Computed values

According to rev-vdW-DF2//r²SCAN+rVV10, the reaction O-H* + ZrCp(NMe2)3 → O-Zr(C5H5)(NMe2)2* + HNMe2 (ZrCp(NMe2)3 = (cyclopentadienyl)tris(dimethylamido)zirconium) at a full inhibitor layer of (dimethylamino)trimethylsilane (bound by SiMe3(NMe2) + H* → SiC3H9* + C2H7N; 2.5 per nm²), less one molecule per cell, on amorphous HfO2 film surface with an areal OH density of 6.7/nm² (A = 1.19 nm² per cell) (remark: not checked against measurements; one patch of a glass that a learned potential made) has a ΔE_rxn (separated reactants → adsorbed products) of -0.79 eV.